Computed values

Calculations on AsMgNaO4 (I-4) with PBEsol yield a directionally averaged long-wavelength refractive index of 1.575 and an optical anisotropy Δn (n_e − n_o) of 0.014.
With PBEsol, we obtain for InAlS3 (indium aluminum sulfide) (R3c) a directionally averaged long-wavelength refractive index of 2.883.
With PBEsol, we obtain for MgZnCd2Te4 (magnesium zinc cadmium telluride) (Pm) (remark: doubtful) a directionally averaged long-wavelength refractive index of 2.842.
With PBEsol, we obtain for RbKCa2As2 (rubidium potassium calcium arsenide) (P4mm) a directionally averaged long-wavelength refractive index of 2.443.
Calculations on Ge2LuO7Y (C2) with r²SCAN+D3(BJ) yield a directionally averaged long-wavelength refractive index of 1.823.
With PBEsol, we obtain for half-Heusler GeIrTa a directionally averaged long-wavelength refractive index of 4.275 and an optical anisotropy Δn (n_e − n_o) of 0.000.
Calculations on O2Si (P6_322) (+1.12% shear strain between [11-20] and [1-100]) with PBEsol yield a directionally averaged long-wavelength refractive index of 1.476. As measured, unstrained O2Si (quartz) has a refractive index of 1.544 (at 589 nm, uniaxial crystal).
With PBEsol, we obtain for GeO8Si2Sn (C2/m) a directionally averaged long-wavelength refractive index of 1.996.
With PBEsol, we obtain for F2MgSSr (P4mm) a directionally averaged long-wavelength refractive index of 1.821 and an optical anisotropy Δn (n_e − n_o) of -0.134.
With r²SCAN+D3(BJ), we obtain for Al2Be2N3P3Si2 (P1) a directionally averaged long-wavelength refractive index of 2.757.
With r2SCAN, we obtain for AsBiOSr4 (I4mm) a directionally averaged long-wavelength refractive index of 2.711.
With PBEsol, we obtain for Ba4MgTe5 (barium magnesium telluride) (R-3m) a directionally averaged long-wavelength refractive index of 2.630.
Calculations on CaS2 (calcium sulfide) (I4/mcm) with PBEsol yield a directionally averaged long-wavelength refractive index of 2.564.
Calculations on GeO8Pb2Si (C2/m) (on the lattice of Sn2GeSiO8) with PBEsol (remark: doubtful) yield a directionally averaged long-wavelength refractive index of 2.380.